## Sb2Te3, Te primary knock-on atom (PKA), quintuple-layer tetradymite, 3 bonded Sb, 140 atoms at 0 K with the r2SCAN+rVV10 lattice, PKA direction roughly 3° from [0001], 53° from pointing at a bonded neighbour, its line passing 2.3 Å from the Te atom 3.8 Å ahead, a single 11.9 eV recoil event
r2SCAN molecular dynamics results
recoil atom kinetic energy after 79.61 fs: 3.54 eV
recoil atom kinetic energy after 116.38 fs: 0.61 eV
recoil atom kinetic energy after 176.38 fs: 0.09 eV
recoil atom kinetic energy after 266.38 fs: 0.47 eV
recoil atom kinetic energy after 393.88 fs: 1.39 eV
recoil atom kinetic energy after 591.6 fs: 0.09 eV

## gallium phosphide (GaP) (F-43m, #216), P primary knock-on atom (PKA), primary knock-on atom with 4 bonds to Ga, initial kinetic energy 20.6 eV, directed along [-0.08 -1 -0.75], 33° from head-on with a bonded neighbor, aimed 0.6 Å wide of the P atom 3.8 Å ahead, one 144-atom simulation at 0 K
r2SCAN molecular dynamics results
recoil atom kinetic energy after 435.67 fs: 0.63 eV
recoil atom kinetic energy after 654.67 fs: 0.12 eV
recoil atom kinetic energy after 977.89 fs: 0.11 eV